DFT results

Formula  Symmetry  Case  Functional  Remark  Result  measured
isolated neutral H–Pd diatomic system  -  zero of energy at infinitely separated atoms, lowest electronic state obtained  scalar-relativistic ωB97M-V  not checked against measurements  interatomic potential at 0.6 Å 56.03 eV; interatomic potential at 0.7 Å 30.45 eV; interatomic potential at 0.8 Å 16.45 eV; interatomic potential at 0.9 Å 8.449 eV; interatomic potential at 1 Å 3.738 eV; interatomic potential at 1.1 Å 0.943 eV  -
gaseous VH3⁻  -  anion of: vanadium trihydride  ωB97M-V//ωB97X-D3(BJ)  -  spin multiplicity of the ground state 4  -
Mn(OH)(CO)2 + CO dissociation channel of the isolated Mn(OH)(CO)3 molecule  -  -  B2GP-PLYP-D3(BJ)//ωB97X-D3(BJ)  not checked against measurements; a ground state's spin is unsure; spin-contaminated  BDE(0 K) 2.34 eV  -
isolated neutral Ca–Sc diatomic system  -  zero of energy at infinitely separated atoms, lowest electronic state obtained  scalar-relativistic MP2  not checked against measurements; less sure, as one determinant describes the pair poorly  interatomic potential at 0.6 Å 539.5 eV; interatomic potential at 2 Å 3.697 eV; interatomic potential at 2.2 Å 2.902 eV  -
4H-carborundum  -  pair made of a carbon interstitial and interstitial hydrogen, 4H polytype, charge 0, spin 1/2, about Cs symmetry, nucleus: C with 4 Si at 1.88 to 1.91 Å, 3.01 Å from the atom with the most spin, mean of 2 alike  DD-PBE0 on HSE06 geometries  -  isotropic ¹³C hyperfine coupling constant 18.6 MHz; anisotropic ¹³C HFC A_aniso (A∥ = A_iso + 2A_aniso) 1.78 MHz; N↑ − N↓ in the atom's Voronoi cell 0.017 electrons  -
ferroelectric orthorhombic zirconium(IV) oxide  -  sulfur on the oxygen site, 4a site, nearest neighbours 3 Zr + 1 O, d_avg = 2.23 Å  DD-RSH-CAM  -  zero-phonon line (ZPL) for hole capture at q = -1 5.74 eV; relaxation energy for hole capture in charge state -1 1.11 eV; mean phonon energy ħω for hole capture at q = -1 58 meV; classical NMP hole-capture barrier (initial charge state -1) 4.82 eV; PL peak position for radiative hole capture by the -1 charge state 4.63 eV; emission FWHM at 300 K for hole capture in charge state -1 0.66 eV  -
ZnMe2 adsorbed on bare wurtzite ZnO(10-10)  -  adsorbed as the whole molecule, 0.75 per square nanometre  ωB97M-V//r2SCAN+rVV10  not checked against measurements; at best metastable, as a reacted form is lower in r2SCAN+rVV10  E_ads (negative for stable adsorption) -1.37 eV  -
hydrogen at the Σ17 (410)[001] symmetric tilt boundary in face-centered cubic copper  -  Γ = 1/0.79 atoms/nm²  RPBE  only its sign in r2SCAN was checked against measurements  change in Griffith work of interfacial separation per solute atom (Rice-Wang, negative if embrittling), solute kept at the site where cleavage finds it -0.32 eV  -
GaN(0001), with OH on three in four of the top Ga atoms and H2O on the rest  -  etch step *Ga + *OH + HF(g) → *Ga-F + H2O(g) (HF turning OH into H2O), 1.05 nm² cell  r2SCAN+rVV10  the polar slab has an unscreened field; the surface is metastable, as it has a lower form  Ga-F distance in the product between the atoms that were meant to bond 3.45 Å  -
diamond (carbon)  -  F_{i} diffusion, path: the lowest for long-range travel, charge -1  r²SCAN  depends on the cell's size; a rival form or path lies close; this method missed its lab check  lowest principal component of the activation elastic dipole tensor, transition state minus the orientation average of the ground state (positive if the crystal expands) -28.1 eV; second-largest eigenvalue of the migration dipole tensor P_sad − ⟨Pgs⟩, ground state averaged over its orientations, positive sign for dilation -1.6 eV; maximum eigenvalue of the elastic dipole difference P_saddle − ⟨Pgs⟩, with ⟨ ⟩ the average over orientations (positive = expansive) 23.5 eV  -
a 3-atom Sb cluster on α-cristobalite SiO2(101) with 4.9 F per nm²  -  unreacted with the surface  GGA-PBEsol  the same calculation in r2SCAN+rVV10 missed its lab check  energy of the heaped or upright form less the flat-lying form 0.00 eV  -
the gas-phase ion-pair formation e⁻ + Ni(CO)3(OH2) → Ni(CO)2(OH2)⁻ (as loosely held pieces) + CO⁺ + e⁻  -  -  B2GP-PLYP-D3(BJ)//ωB97X-D3(BJ)  not checked against measurements; the double hybrid and the other functionals disagree; spin-contaminated  thermochemical threshold Eth(0 K) 17.07 eV  -
zinc-blende CuCl  F-43m  -  optB88-vdW//rev-vdW-DF2  not checked against measurements; has imaginary modes  ΔHf -0.56 eV/atom  formation enthalpy -137.2 kJ/mol
amorphous In-Zn mixed oxide with a molar In-to-Zn ratio of 1:5  -  O atom (bonded to 4 Zn; 3.91 Å from the defect) at interstitial H (charge +1; as a hydroxyl; nearest metals Zn at 2.4 Å, Zn at 2.4 Å, Zn at 2.6 Å, Zn at 2.7 Å and Zn at 2.7 Å)  HSE06 on r2SCAN geometries  such values missed their lab check; a learned potential made the glass  nuclear quadrupole coupling constant C_Q of ¹⁷O 0.91 MHz  -
(100)-oriented HfF4 surface  -  reaction Hf(NMe2)* + 3 F* → Hf vacancy + HfF3(NMe2)(g) at a top Hf atom (originally bonded to 6 F), 1.52 nm² slab cell  r2SCAN+rVV10  not checked against measurements  etch product desorption energy 4.06 eV  -
reaction H2O + GeH(OH)2(SiH3) → H2 + Ge(OH)3(SiH3) in aqueous solution  -  1 M in pure H2O, no dissociation, no explicit solvent waters  ωB97M-V/SMD//B3LYP-D4  checked against only a few measurements  ΔG of reaction (25 °C) -24.1 kJ/mol; ΔE_rxn (electronic) -11.9 kJ/mol  -